Computed values

HSE06 hybrid DFT gives a Ta interstitial in wurtzite aluminum nitride (remark: a lower state may be missing; spin-orbit coupling matters here, and is left out; less sure for a partly filled d or f shell; the host's gap may be too narrow; this method missed its lab check) an acceptor level (0/−) above Ev of 4.74 eV and an acceptor level (0/−) below Ec of 0.86 eV. ωB97X-D3(BJ) predicts that the gas-phase abstraction GeCl2 + CH3 → GeCl + CH3Cl has a bond length r(Ge–Cl) (reactant 1, reacting bond) of 2.17 Å, a MBO(Ge–Cl) for the reacting bond in the first reactant of 1.10 and a net charge on the Ge atom in reactant 1 by Hirshfeld partitioning of 0.37 e. transition-state theory with Eckart tunneling on PBE0-D3(BJ)//ωB97X-D3(BJ) predicts that the gas-phase abstraction Ga(CH3)3 + H → Ga(CH2)(CH3)2 + H2 has a log10 k at 100 °C (high-pressure limit, k in cm³ molecule⁻¹ s⁻¹) of -12.9, a log10 k at 200 °C (high-pressure limit, k in cm³ molecule⁻¹ s⁻¹) of -12.4, a log10 k at 300 °C (high-pressure limit, k in cm³ molecule⁻¹ s⁻¹) of -12.0 and a log10 k at 400 °C (high-pressure limit, k in cm³ molecule⁻¹ s⁻¹) of -11.7. r2SCAN+rVV10 gives lone potassium atom on a free-standing one-layer 1T-PtS2 membrane with one missing S atom in the top face (remark: this method missed its lab check) an E_sheet + E_free atom − E_sheet+atom at the most stable site of 3.16 eV, a transition-state energy relative to the isolated atom, for passage through the sheet of 2.09 eV, an energy change on moving one K atom from the bulk to its most stable site of -2.24 eV, a saddle-point energy for K permeation through the sheet, relative to bulk K of 3.01 eV, a most favourable site energy, adatom on the perfect sheet taken as zero of -0.91 eV and a transition-state energy for passing through the sheet, relative to an adatom on the pristine sheet of 4.34 eV. r2SCAN+rVV10 on r2SCAN geometries predicts that an extra Ir atom in amorphous SiO2 (charge 0, mean over cells) (remark: not checked against measurements; a learned potential made the glass) has a migration barrier over 10 Å from the lowest-energy site of 2.08 eV. DFT (PBEsol) predicts that C at the Σ5 (001) twist grain boundary in fcc Rh (one solute atom per 0.72 nm²) (remark: only its sign in r2SCAN was checked against measurements) has a Rice-Wang change in work of separation per solute atom, solute at its most stable site on either fracture surface (negative if embrittling) of -0.97 eV. r2SCAN meta-GGA gives the Σ5 (310)[001] symmetric tilt GB in CsCl-type NiAl with Co on Ni sites (GB solute coverage = 3.86 atoms nm⁻²) (remark: the solute's site lies off the boundary plane) a minimum Co-Al internuclear distance of 2.39 Å, a minimum Co-Ni internuclear distance of 2.80 Å, a shortest Co–Co interatomic distance of 2.86 Å and an increase in normal expansion over the pure, solute-free grain boundary of -0.02 Å. a collision-limit estimate on ωB97M(2)//PBE0-D3(BJ) gives the gas-phase reaction Si(OMe)3(OEt) → Si(OMe)3 + OEt (remark: not checked against measurements) a common logarithm of an upper bound on the high-pressure-limit rate constant in s⁻¹ at 200 °C of -37.2, a common logarithm of an upper bound on the high-pressure-limit rate constant in s⁻¹ at 300 °C of -27.2 and a common logarithm of an upper bound on the high-pressure-limit rate constant in s⁻¹ at 400 °C of -20.1. r2SCAN+rVV10 gives the etch step *NbOCl + *Cl → NbOCl2(g) (the Nb is an adatom, and takes Cl from the terrace) on Nb(110) with 0.8 Cl per nm² on its terrace (1.23 nm² cell) (remark: the saddle may be that of another motion) a ZPE correction to the activation energy of -0.01 eV. transition-state theory with Eckart tunneling on PBE0-D3(BJ)//ωB97X-D3(BJ) gives the gas-phase protolysis NbCl5 + CH3CH(CH3)OH → Nb(CH3CH(CH3)O)Cl4 + HCl (remark: the same calculation in ωB97M-V missed its lab check on rates; overstated, as the saddle lies below the reactants) a log10 k at 100 °C (high-pressure limit, k in cm³ molecule⁻¹ s⁻¹) of -13.7, a log10 k at 200 °C (high-pressure limit, k in cm³ molecule⁻¹ s⁻¹) of -14.0, a log10 k at 300 °C (high-pressure limit, k in cm³ molecule⁻¹ s⁻¹) of -14.2 and a log10 k at 400 °C (high-pressure limit, k in cm³ molecule⁻¹ s⁻¹) of -14.3. HSE06 on r2SCAN geometries predicts that a Ga atom (neighbours O at 1.83, 1.85, 1.88 and 2.03 Å; nearest metal Ga at 3.01 Å; 2.77 Å from the defect) at an O vacancy (charge +2; the missing O was bonded to 3 Ga and 1 Zn; nearest metals Ga at 2.1 Å, Ga at 2.3 Å, Ga at 2.8 Å, Zn at 2.9 Å and Ga at 3.1 Å) in a-GaZnO (Ga:Zn = 5:1) (remark: such values missed their lab check; a learned potential made the glass; includes a lasting rearrangement of the glass) has a C_Q(⁷¹Ga) of 31.2 MHz and a ηQ of 0.26. r2SCAN with semicore states gives an O atom (bonded to 1 In and 2 Zn at 1.82 to 2.14 Å) in low-density amorphous InGaZnO4 (5.53 g/cm³) (pristine, quenched model 2) (remark: such values missed their lab check; a learned potential made the glass) a C_Q(¹⁷O) of 4.49 MHz. r2SCAN ΔSCF on r2SCAN+rVV10 geometries gives a Br atom (bonded to 3 Ru of the surface) of adsorbed atomic Br on uncovered (0001) face of ruthenium (coverage 0.99 × 10¹⁴ cm⁻²) (remark: not checked against measurements) a Br 3d5/2 BE shift (after adding the work function of the surface without adsorbates, reference: Br attached to H in HBr vapor) of -3.02 eV, a Br 3d5/2 BE shift, initial-state part (adsorbate-free surface WF added, reference: Br bonded to H in gas-phase HBr) of 1.09 eV and a final-state component ΔE_final of the Br 3d5/2 shift from Br bonded to H in HBr gas, after addition of the work function of the surface without adsorbate of -4.11 eV. r2SCAN meta-GGA gives a pair made of C replacing O and an O vacancy defect in hafnium oxide (HfO2) (Pca2_1, orthorhombic) (most stable geometry for each charge state) (remark: its two charges lie on unlike sites or axes; not checked against measurements) a transition level (0/2−) above Ev of 3.69 eV, a pressure derivative of the (0/-2) level position above the valence-band maximum of 4 meV/GPa and a pressure derivative of the (0/-2) level depth below the conduction-band minimum of 7 meV/GPa. transition-state theory on r2SCAN+rVV10 predicts that the reaction [C4H10N]H* + Ru(EtCp)2 → [C4H10N]Ru(EtCp)* + EtCpH (Ru(EtCp)2 = bis(ethylcyclopentadienyl)ruthenium) at a full inhibitor layer of butylamine (bound by BuNH2 → C4H11N*; 1.7 per nm²) on amorphous Si3N4 with 4.3×10¹⁴ cm⁻² NH2 and 4.3×10¹⁴ cm⁻² NH (cell footprint 1.16 nm², gas pressure set to 10 Pa) (remark: not checked against measurements; a spectator ligand has slipped on or left its metal; an unconfirmed saddle; its edge-sharing tetrahedra may be unusually reactive; one patch of a glass that a learned potential made; other bonds change too; the slab has a lower form; with estimated vibrations) has a log10(r_net / s⁻¹) per site at 150 °C, competing reactions neglected of -29.5, a log10(r_net / s⁻¹) per site at 250 °C, competing reactions neglected of -24.2 and a log10(r_net / s⁻¹) per site at 350 °C, competing reactions neglected of -20.5. HSE06 hybrid DFT gives a Mo interstitial in YAl3N4 (Cm, monoclinic) (ordered phase of the alloy) (remark: the guest may have taken a host atom's site; this charge state isn't settled) a nearest-neighbor Mo-N distance (charge state +5) of 1.84 Å. r2SCAN meta-GGA gives Ge dangling-bond defect of the Ge_2O≡Ge type near the interface of GeO2 on Ge(001) (0.9 Å into the Ge from interface 1, total charge 0, reaction: Ge• + H2O → Ge-OH + H) (remark: one path at one site in one model; the released atom ends up bonded, not free; an end point may not be fully relaxed; more than one step, with one saddle converged; the path dips below its start; not checked against measurements) a forward energy barrier of 1.58 eV. HSE06 (relaxed in HSE06) predicts that nitrogen substituting for oxygen in amorphous indium gallium oxide with In:Ga = 1:2 (site mean, EF set to the CBM, μ values = ½E(N2) and ½E(O2)) (remark: a learned potential made the glass; not checked against measurements, and a related check on crystals missed) has an E_form, charge state +1 of 5.67 eV, an E_form, charge state 0 of 4.71 eV and an E_form, charge state -1 of 3.53 eV. r2SCAN+rVV10 predicts that one NH3 molecule in a-SiO2 (1 OH per 6 Si, Si36O75H6 supercell) (bottleneck geometry for a single cell: centre to nearest atom of the empty glass 1.73 Å, ring composition 9 Si and 9 O, shortest guest–glass separation H···O 1.88 Å) (remark: the glass is a bond-switching model) has a jump distance of 3.4 Å, a maximum host-atom displacement between the endpoints of the migration step of 0.4 Å, an energy barrier for that single jump from its higher-energy side at coarser settings of 0.34 eV and an energy barrier for that single jump from its lower-energy side at coarser settings of 0.47 eV. r2SCAN meta-GGA predicts that an In atom (bonded to 6 O; 3.90 Å from the defect) at an O vacancy holding one H (charge +1; as H on metal; the missing O was bonded to 1 In, 1 Ga and 1 Zn; nearest metals Ga at 1.8 Å, In at 2.3 Å, Zn at 2.6 Å, Ga at 3.3 Å and Zn at 3.5 Å) in amorphous indium gallium zinc oxide with an atomic ratio of In:Ga:Zn = 2:1:1 (remark: not checked against measurements; a learned potential made the glass; without the cell's charged background, about 0.2 eV higher per unit of positive charge; with the core hole its sign may differ) has an initial-state indium 1s core-electron binding energy minus its mean value in the film without defects of 0.46 eV and a change in the atom's initial-state In 1s binding energy on introducing the defect of -0.01 eV. PBEsol ΔSCF on r2SCAN+rVV10 geometries predicts that a Cl atom (in Cl3H3MoN2; bonded to Mo; accepting 2 H bonds from O) of the adsorbed product of the step O-MoCl4* + N2H4 → O-MoCl3(NHNH2)* + HCl (earlier: MoCl5 binds at O-H and loses Cl as HCl) on (101)-oriented α-cristobalite SiO2 with a single-silanol surface concentration of 4.9 × 10¹⁴ cm⁻² (coverage 0.61 × 10¹⁴ cm⁻²) (remark: its lab check passed, but had no case like this; the product may have lower forms) has a Cl 2p3/2 core ionization energy (relative to the vacuum level of the surface with no adsorbate, calibrated using one experimental peak) of 204.11 eV. HSE06-D3(BJ)//r2SCAN+rVV10 predicts that the ligand transfer F* + TiCl4 → Cl* + TiFCl3, which hands Cl to a top Al atom (originally bonded to 2 O and 2 F) on fluorinated α-Al2O3(0001), with 10.2 F per nm² (1.37 nm² cell) (remark: not checked against measurements; the starting site has a lower form) has an E_ads before reaction (negative = bound) of -0.92 eV, an E_rxn, isolated reactants to isolated products of -0.06 eV, a reaction energy before product desorption, relative to the separated reactants of -1.05 eV and a product desorption energy of 0.99 eV. PBE0-D3(BJ) predicts that the gas-phase reaction Hf(NMe2)3(NEtMe) → HfH(NMe2)3 + MeN=CHMe (remark: not checked against measurements; the saddle lies below the separated products) has an enthalpy of activation at 298 K (one step) of 167.3 kJ mol⁻¹ and a one-step entropy change on activation at 298 K and 1 bar of -10 J/(mol K). transition-state theory on RPBE//r2SCAN+rVV10 gives the reaction NH3(g) + H* → NH2* + H2(g) (exchange with a surface group; the two bonds swap partners) at a surface Si atom at a step's edge on H-terminated 4H-SiC(000-1) with bilayer steps (2.62 nm² supercell) (remark: not checked against measurements) a log10 of the reaction rate per free site in s⁻¹ from the gas at 1 Torr and 1100 °C of -6.0, a log10 of the reaction rate per free site in s⁻¹ from the gas at 1 Torr and 1350 °C of -4.4 and a log10 of the reaction rate per free site in s⁻¹ from the gas at 1 Torr and 1600 °C of -3.2. r2SCAN-D4//ωB97X-D3(BJ) predicts that the gas-phase reaction Mo(CO)5 + HOSiH2OSiH2OH → MoH(OSiH2OSiH2OH)(CO)5 (second reactant: a molecular model of a pair of neighbouring silanols; surface modeled: silica) (remark: not checked against measurements; the product's new H bridges the metal and a ligand's carbon) has a ΔH_rxn at 298 K of 14.6 kJ mol⁻¹. r2SCAN+rVV10 on rescaled rev-vdW-DF2 geometries gives the Sn_Mo defect 0.6 Å beneath the Si-terminated (110) surface of Mo3Si (remark: the same calculation in rev-vdW-DF2 missed its lab check on pure metals) an E_f(Sn_Mo) with μ_Sn from solid α-Sn and μ_Mo from solid Mo of 1.05 eV and a solute segregation energy (zero at the corresponding site 4.1 Å deep, negative where this site is more stable) of -1.90 eV. DFT (PBEsol) predicts that rutile TiO2 with 1 Ti replaced by Ge in a supercell of 8 formula units (epitaxial (110) film fully strained on RuO2, monoclinic Cm phase) (remark: not checked against measurements; for one orientation of the dopants) has a lowest Γ-point optical phonon frequency (24-atom cell, no LO-TO splitting) of 32 cm-1 and a highest optic-mode wavenumber at the Brillouin-zone centre (cell of 24 atoms, LO–TO splitting omitted) of 804 cm-1. r2SCAN meta-GGA predicts that shear displacement of 1/2[1-10] across the (111) slip plane in cadmium telluride (CdTe) (F-43m, cubic) (on the shuffle plane, slip plane compressed equibiaxially by 2%) has a length of the slip vector, b of 4.544 Å. r2SCAN+rVV10 predicts that Mg,O-codoped wurtzite AlN with 2.08% of the cation sites occupied by Mg and 2.08% of the anion sites by O (unstressed single-domain crystal, disorder represented by a single Al47MgN47O quasirandom cell) (remark: this method missed its lab check) has a d33 of 5.3 pm/V, a d31 of -2.2 pm/V, a d15 of -2.7 pm/V and a film piezoelectric modulus d33,f under substrate clamping, along c of 4.09 pm/V. r2SCAN+rVV10 predicts that the band of the twist of SiH2 bonded to C and Cl (one mode per cell) at the reacting site after the step SiH2Cl2(g) → SiH2Cl* + Cl* (at the two atoms of one dimer (bare Si and bare C)) on (001) face of silicon (2×1 structure, rest of the surface covered with H) (2.4 nm² surface cell) (remark: the product may have lower forms) has a harmonic normal-mode frequency of 770 cm-1 and a harmonic frequency ω of the deuterated analog (D for H) of 534 cm-1. r2SCAN+rVV10 gives a 5-layer stack of MoS2 in AbA BcB CaC AbA CaC stacking (site letters run upward through the stack, cations lowercase and anions uppercase) a separation of the closest atomic planes of layers 1 and 2 (numbered bottom to top) of 3.101 Å, a separation of the closest atomic planes of layers 2 and 3 (numbered bottom to top) of 3.093 Å, a separation of the closest atomic planes of layers 3 and 4 (numbered bottom to top) of 3.093 Å and a separation of the closest atomic planes of layers 4 and 5 (numbered bottom to top) of 3.101 Å. ωB97M-V//PBE0-D3(BJ) predicts that the gas-phase reaction ZnH(OiPr) → ZnH + OiPr (remark: not checked against measurements; unsure, as CCSD(T) disagrees) has a DH_298 (bond dissociation enthalpy) of 369.8 kJ mol⁻¹, a ΔGr at 298 K and 1 bar of 324 kJ mol⁻¹, a ΔGr at 500 K and 1 bar of 291 kJ mol⁻¹ and a ΔGr at 700 K and 1 bar of 258 kJ mol⁻¹.